With r²SCAN+rVV10, we obtain for the reaction Ru(tmm)(CO)3 → Ru(tmm)(CO)2* + CO (Ru(tmm)(CO)3 = tricarbonyl(trimethylenemethane)ruthenium) on dried amorphous SiO2, with strained, exposed Si and 1.4 free OH per nm² (1.45 nm² cell) (remark: one patch of a glass that a learned potential made; the slab has a lower form) a d_Ru-O (new bond, product state) of 2.28 angstrom.

With r²SCAN+rVV10//rev-vdW-DF2, we obtain for SiO adsorbed on Mo(110) (remark: the same calculation in rev-vdW-DF2 missed its lab check on binding energies) a harmonic-oscillator adsorption free energy at 10 Pa, 200 °C of -2.57 eV, a harmonic-oscillator adsorption free energy at 10 Pa, 300 °C of -2.33 eV and a harmonic-oscillator adsorption free energy at 10 Pa, 400 °C of -2.08 eV.

Calculations on a tetragonal BaTiO3(001) thin film (space group P4mm) with palladium (001) top and bottom electrodes shorted together (16 cation planes thick, ending in TiO2 below and BaO above, fcc Pd strained to fit the film, abrupt single-domain model, polarized toward the top interface) with HSE06 band edges on the r²SCAN+rVV10 line-up (remark: this method missed its lab check) yield an n-type SBH (polarization away from the interface) of 0.95 eV, an electron barrier Φ_e at the interface with positive bound polarization charge of 1.12 eV, a hole SBH at the interface on the tail side of the polarization vector of 2.38 eV and a φ_Bp at the interface where P points from the film into the electrode of 2.22 eV.

Calculations on a vacuum-separated Hf0.5Zr0.5O2 (001) slab containing 6 cation planes and constructed from the non-centrosymmetric orthorhombic structure (space group Pca2_1) (spontaneous polarization along c, Hf/Zr/Hf/Zr plane sequence, 1 H2O/26 Å² adsorbed on each face, 1 H⁺/26 Å² shifted from the + face to the − face) with r²SCAN+rVV10 (remark: not checked against measurements) yield an average bond length d_avg of O coordinated to 2 metal atoms at the surface with positive polarization charge of 2.00 angstrom, a mean Bader charge of 2-coordinate oxygen at the positively polarised face of -1.29 e, an average bond length d_avg of O coordinated to 4 metal atoms at the surface with positive polarization charge of 2.21 angstrom, a mean Bader charge of 4-coordinate oxygen at the positively polarised face of -1.36 e, a ⟨d(M–OH)⟩ for μ_2-OH on the P+ face of 2.24 angstrom and a mean q_Bader of OH bound to 2 cations (P+ surface) of -0.71 e.

Calculations on the aqueous-phase reaction of water with SiH2(OSiH3)–OSiH3 (hydrogen silsesquioxane cluster model) that breaks the Si–O bond (+3 explicit H2O, pure H2O, associative) with LC-ωPBE-D3(BJ)/SMD//B3LYP-D4 (remark: this method missed its lab check; the change with temperature is unreliable) yield a base-10 logarithm of the per-bond Eyring rate (s⁻¹) in neat water at 80 °C of 0.7 and a base-10 logarithm of the per-bond Eyring rate (s⁻¹) in neat water at 160 °C of 1.3.

Calculations on Ni substituting for Ru at the Σ3 (111)[1-10] symmetric tilt grain boundary in CsCl-type RuAl (1.62 solute atoms per nm²) with DFT-r2SCAN (remark: the solute's site lies off the boundary plane) yield a shortest Ni–Ru interatomic distance of 2.36 angstrom, a shortest Ni–Al interatomic distance of 2.48 angstrom, a Bader charge on the nickel solute of -1.30 e and a dilation normal to the GB plane relative to the clean GB of -0.04 angstrom.

With PBEsol on r²SCAN geometries, we obtain for a single Zn interstitial in amorphous sp² BN (charge state q = 0, arithmetic mean over cells) (remark: not checked against measurements; the glass is a bond-switching model; an electronic state is unsure; may be too low, as a lower state was found) an energy barrier to migrate 10 Å from the most stable site of 2.99 eV.

Calculations on antipolar orthorhombic (Pbca) HfO2 with uncompensated vacancies on 4.69% of the O sites (stress-free, Hf32O61 cell) with DFT-r2SCAN (remark: not checked against measurements) yield a total energy difference with respect to the polar Pca2_1 polymorph of -16.4 meV per formula unit.

Calculations on the reaction MoF6 → MoF5* + F* on bare cubic TaN(100), distorted (10 Pa gas pressure, 1.54 nm² cell) with transition-state theory on optB88-vdW//r²SCAN+rVV10 (remark: r2SCAN+rVV10 missed its lab check on sticking probabilities; a lower path may exist; a structure isn't fully relaxed; its electronic state is in doubt; the ideal slab's distortion is peculiar to this cell) yield a log10 of net reaction events per site per second at 150 °C, disregarding competing reactions of 4.2, a log10 of net reaction events per site per second at 250 °C, disregarding competing reactions of 4.2, a log10 of net reaction events per site per second at 350 °C, disregarding competing reactions of 4.2 and a log10 of net reaction events per site per second at 450 °C, disregarding competing reactions of 4.1.

With LAK on r²SCAN geometries, we obtain for an O atom (bonded to 4 In; 3.67 Å from the defect) at an O vacancy (charge 0; the missing O was bonded to 1 In and 2 Ga; nearest metals Ga at 1.6 Å, In at 1.7 Å, Ga at 2.4 Å, Zn at 2.6 Å and In at 3.4 Å) in amorphous In-Ga-Zn oxide (In:Ga:Zn = 3:1:1) (remark: such values missed their lab check; a learned potential made the glass) a NQCC C_Q for ¹⁷O of -1.56 MHz.

Calculations on a free-standing (100) film of 2 cation layers cut from cubic (fluorite, Fm-3m) CeO2 (bare) with HSE06 on r²SCAN+rVV10 geometries (remark: not checked against measurements; it may have no barrier to the lower form; only metastable) yield a surface energy σ (mean of both faces) of 1.69 J m⁻², an energy relative to the bulk cubic (fluorite, Fm-3m) phase of 1557.0 meV per cation and an abs(E_vac(top face) − E_vac(bottom face)) of 0.05 eV.

With PBE0-D3(BJ), we obtain for gaseous GeH2(SMe2) a Ge-L bond length (L bound through H) of 1.597 angstrom, a Ge-L bond length (L bound through S) of 2.431 angstrom, a q_IAO of the central Ge of -0.11 e and a Bader charge of the central Ge atom of 0.69 e.

With r²SCAN+rVV10//rev-vdW-DF2, we obtain for the reaction Ir(acac)3(g) + 9 HCOOH(g) → Ir(s) + 24 CO(g) + 39/2 H2(g) (acac: acetylacetonate) (remark: this method missed its lab check, putting depositions too far uphill) a reaction energy from total electronic energies of 34.09 eV, a free energy of reaction, ΔG_r, at 200 °C and a partial pressure of 1 bar for each gas of 6.29 eV, a free energy of reaction, ΔG_r, at 300 °C and a partial pressure of 1 bar for each gas of 1.60 eV and a free energy of reaction, ΔG_r, at 400 °C and a partial pressure of 1 bar for each gas of -3.11 eV.

Calculations on the reaction AlCl3(g) → AlCl2* + Cl* (dissociative adsorption; AlCl2 goes to the Ga atom and Cl to the N atom) at two bonded surface atoms (bare Ga and bare N) on clean GaN(10-10) (1.32 nm² cell) with HSE06-D3(BJ)//r²SCAN+rVV10 (remark: r2SCAN+rVV10 missed its lab check on barriers) yield a forward reaction barrier from the adsorbed state of 4.28 eV, a TS energy vs. separated reactants of 0.58 eV and a reverse activation energy of 0.15 eV.

Calculations on gaseous GaH(OEt) (name: ethoxohydridogallium) with ωB97M-V without VV10//ωB97X-D3(BJ) yield a μ_tot of 1.31 D.

With DFT-PBEsol, we obtain for randomly distributed substitutional H on N sites in hafnium mononitride (Fm-3m, no. 225) (concentration 12% on the nitrogen sublattice, 5.8 per 100 sites overall) a N(E_F) of 0.30 states/(eV atom).